DFT results

When Zr5ZnSb3 (P63/mcm) (r2SCAN structure) is calculated with r2SCAN + Boltzmann transport with a constant mean free path (remark: this method missed its lab check; the bands' parts of the mean Hall coefficient nearly cancel, so unequal scattering could change even its sign), the apparent carrier conc. n_Hall at 295 K (from magnitude of avg. RH) is 2.51 ×10²² cm⁻³ and the μH(295 K) per nm of mean free path is 0.877 cm² V⁻¹ s⁻¹.

When an N dangling bond (backed by two Si) near the interface of Si4O5N2 on Si(001) (4.5 Å into the amorphous Si4O5N2 from interface 2) is calculated with hybrid DFT (HSE06) (remark: one site in one model), the total spin moment in charge state -1 is 0.00 μB, the shortest interatomic distance from the N atom to a bonded neighbour, Si, charge state -1 is 1.626 Å and the intrinsic atomic orbital charge, N atom, q = -1 is -1.20 e.

When cleavage through a sheet of In on Co sites in the (0001) plane of Co (P63/mmc) (4.78 In per nm² or 1 per 4 primitive cells of the plane, neutral cell, cut between atomic planes 1.98 Å apart) is calculated with RPBE on rescaled PBEsol geometries (remark: not checked against measurements), the change in the work of rigid separation from the pure host value, per indium atom is -1.21 eV, the rigid-block cohesive strength estimated at the separation of maximum traction in PBEsol is 23.1 GPa and the relative change in peak traction with respect to the pure crystal, estimated at the PBEsol peak opening is -20.2 %.

We ran B3LYP-D4/C-PCM on the intermediate in the aqueous cleavage of the B-F bond of [B(OH)2F-F]⁻ by OH⁻ (3 further explicit waters, etchant at 1 mol/L, dissociative path; at this point: with the bond broken and nothing in its place) (remark: continuum solvation is poor at so high a charge) and found that its interatomic distance r(B-F) for the bond to the departing group is 4.297 Å.

We ran HSE06 on r2SCAN+rVV10 geometries on an isolated slab with 8 metal-atom layers built from bulk ferroelectric Pca21 Hf0.5Zr0.5O2 in the (001) orientation (polar axis c, Hf and Zr in alternate planes, with 2 H2O taken up on each face per 26 Å² cell, faces named by its polarization as cut) (remark: not checked against measurements; the film left that phase as it relaxed, and what it became depends on the search; sensitive to the arrangement of H; the k-mesh can miss a band edge) and found that its ionisation energy of the positively polarised face is 5.71 eV, its VBM depth below the vacuum level of the negative polar face is 5.71 eV, its electron affinity E_vac − EC on the side with positive bound polarization charge is 0.66 eV, its electron affinity E_vac − EC on the side with negative bound polarization charge is 0.66 eV and its calculated bandgap energy (counting any surface states) is 5.0 eV.

We ran transition-state theory on optB88-vdW//r2SCAN+rVV10 on hexanethiol adsorbed on amorphous SiO2 with 4.1 OH per nm² (1.45 nm² cell) (remark: not checked against measurements; one patch of a glass that a learned potential made; the slab has a lower form) and found that its Arrhenius E_des for intact molecular desorption at 250 °C is 1.18 eV, its base-10 logarithm of the rate constant for desorption of the intact molecule in s⁻¹ at 150 °C is 3.9, its base-10 logarithm of the rate constant for desorption of the intact molecule in s⁻¹ at 250 °C is 6.6, its base-10 logarithm of the rate constant for desorption of the intact molecule in s⁻¹ at 350 °C is 8.4 and its base-10 logarithm of the rate constant for desorption of the intact molecule in s⁻¹ at 450 °C is 9.7.

When iPrOH adsorbed on bare Cu2O(111) (coverage 0.81 per nm², intact) is calculated with ωB97M-V//r2SCAN+rVV10, the electronic adsorption energy ΔE_ads, exothermic negative is -1.63 eV.

When the reaction Ru(cyclo[CH2CHCHCHCHCH])(cymene)* → Ru(cymene)* + cyclo[CH2CHCHCHCHCH]* on Ru(10-11) (cymene: p-cymene) is calculated with optB88-vdW//rev-vdW-DF2 (remark: the same calculation in rev-vdW-DF2 missed its lab check; the barrier may be too low, as DFT didn't follow the whole path; the barrier may be far too high, as the path may not begin at the reactant's lowest pose), the activation energy from the adsorbed reactant is 0.71 eV.

When electron-impact cracking of GeCl3(NiPr2) gas to GeCl3⁺ + NiPr2 + 2e⁻ is calculated with r2SCAN-D4//ωB97X-D3(BJ) (remark: not checked against measurements), the reaction threshold energy from thermochemistry at 0 K is 11.27 eV.

We ran HSE06 ΔSCF on an In atom (bonded to 5 O at 2.08 to 2.24 Å; 6.5 Å into the amorphous InGaZnO4 from the interface) in a stack of bilayer model 2 of a-SiO2 on top of a-InGaZnO4 (remark: atoms' shifts narrowly missed their lab check; one small model of the interface) and found that its core-level shift (CLS) of In 3d from its mean binding energy at interior sites of the amorphous InGaZnO4 is -0.20 eV.

We ran scalar-relativistic r2SCAN on an isolated pair of neutral Ne and Al atoms (lowest electronic state found) and found that its HOMO energy at 0.9 Å is -2.91 eV, its HOMO energy at 1 Å is -2.85 eV, its HOMO energy at 1.1 Å is -2.85 eV, its HOMO energy at 1.2 Å is -2.86 eV, its HOMO energy at 1.3 Å is -2.89 eV and its HOMO energy at 1.4 Å is -2.93 eV.

We ran r2SCAN with semicore states on an O atom (bonded to 2 Ga and 1 Zn at 1.82 to 1.94 Å) in a-InGaZnO4 (low density, 5.24 g/cc) (defect-free, quenched sample 7) (remark: such values missed their lab check; a learned potential made the glass) and found that its electric quadrupole coupling constant C_Q of the O-17 nucleus is 5.20 MHz.

We ran ωB97M-V//ωB97X-D3(BJ) on gas-phase negative ion formation via e⁻ + TiF(NH2) → Ti(NH2) + F⁻ (remark: not checked against measurements) and found that its reaction threshold energy from thermochemistry at 0 K is 3.14 eV.

We ran LAK on PtCu3 (Pm-3m) (remark: not checked against measurements) and found that its ρ₀ × λ, isotropic constant electron mean free path is 8.79 ×10⁻¹⁶ Ω m².

We ran PW6B95-D3(BJ)//ωB97X-D3(BJ) on the silyl-transfer reaction MoBr4 + Si2H6 → Mo(SiH3)Br3 + SiH3Br in the gas phase (remark: not checked against measurements) and found that its reaction enthalpy ΔHr (298 K) is 9.8 kJ/mol.

We ran optB88-vdW//rev-vdW-DF2 on CH2CCH2* decomposition to CH2CCH* + H* over Mo/N-terminated β-Mo2N(001) (remark: not checked against measurements) and found that its reaction energy with each species adsorbed separately is 0.05 eV.

We ran r2SCAN+rVV10 on an isolated slab with 6 metal-atom layers built from bulk ferroelectric Pca21 ZrO2 in the (010) orientation (polar axis c, with 2 NH3 taken up on each face per 27 Å² cell) (remark: not checked against measurements) and found that its expansion (+) or contraction (−) of the 1–2 cation layer spacing relative to bulk (numbering starts at the outermost layer, both faces averaged) is -0.9 %, its expansion (+) or contraction (−) of the 2–3 cation layer spacing relative to bulk (numbering starts at the outermost layer, both faces averaged) is 0.2 % and its expansion (+) or contraction (−) of the 3–4 cation layer spacing relative to bulk (numbering starts at the outermost layer, both faces averaged) is -0.2 %.

When gaseous SiCl3(OH)⁻ (doublet, anion of: trichloro(hydroxy)silane) is calculated with ωB97X-D3(BJ), the E_ZPE is 0.507 eV, the lowest harmonic wavenumber ν̃_min is 101 cm⁻¹ and the highest vibrational frequency in the harmonic approximation is 3878 cm⁻¹.

When the reaction Ru(tmm)(CO)3 → Ru(tmm)(CO)3* (between the inhibitors; Ru(tmm)(CO)3 = tricarbonyl(trimethylenemethane)ruthenium) at a full inhibitor layer of ethanol (bound by EtOH → C2H5O* + ½ H2; 6.7 per nm²), less one molecule per cell, on clean W(110) (1.48 nm² cell) is calculated with r2SCAN+rVV10 (remark: not checked against measurements; a structure isn't fully relaxed; the inhibitors move aside, over an unknown barrier; the reference layer relaxed to a lower form; the top may be a constrained point on the way into the layer), the transition-state energy relative to the separated reactants is 0.84 eV and the surface reaction barrier starting from the adsorbed state is 1.26 eV.

When the reaction MoO2Br2 → MoO2Br2* (in which the surface's N-H bond parts) on AlN(0001) with 75% of the surface Al atoms bearing NH2 and 25% bearing NH3 (1.00 nm² cell) is calculated with HSE06-D3(BJ)//r2SCAN+rVV10 (remark: r2SCAN+rVV10 missed its lab check on barriers; includes a surface proton's move; the polar slab has an unscreened field), the surface reaction barrier starting from the adsorbed state is 0.97 eV.

We ran r2SCAN+rVV10 on a short-circuited ZrB2(0001)/AlN(0001)/ZrB2(0001) capacitor with a wurtzite film and B-terminated electrodes (8 cation planes thick, AlB2-type ZrB2 strained to fit the film, abrupt single-domain model, planes counted from the interface that the polarization points away from) (remark: not checked against measurements) and found that its layer-resolved density of states at EF for cation layer 1 is 0.0046 per eV per cation, its layer-resolved density of states at EF for cation layer 2 is 0.00032 per eV per cation, its layer-resolved density of states at EF for cation layer 3 is 1.9e-05 per eV per cation, its layer-resolved density of states at EF for cation layer 4 is 1.3e-06 per eV per cation, its layer-resolved density of states at EF for cation layer 5 is 2.9e-06 per eV per cation and its layer-resolved density of states at EF for cation layer 6 is 3.7e-05 per eV per cation.

When the etch step (*Si)SiH3 + *Si-H → *Si-*Si + SiH4(g), where the two that stay were already bonded before the step (SiH4 leaving, with a neighbour's H; once the site has reacted with 2 H2) on Si(100) 2×1 with both atoms of every dimer bearing one H (1.18 nm² cell) is calculated with r2SCAN+rVV10 (remark: this method missed its lab check on barriers; a lower path may exist), the activation energy barrier is 2.00 eV and the reverse activation barrier relative to the adsorbed products is 0.27 eV.

When interstitial molecular O2 in amorphous indium gallium oxide (In:Ga = 2:1) (at a site beside a void where it rests at charge 0 as a triplet O2 molecule, with O bonded to no metal, and O bonded to no metal) is calculated with HISS (remark: a learned potential made the glass; not checked against measurements, and a related check on crystals missed; one site in one model), the effective electron–electron correlation energy U is 0.88 eV.

We ran PBE0-D3(BJ)//ωB97X-D3(BJ) on the gas-phase dissociative ionization e⁻ + Ta(vinyl)F4 → Ta(vinyl)F3 + F⁺ + 2 e⁻ (remark: not checked against measurements) and found that its reaction threshold energy from thermochemistry at 0 K is 23.37 eV.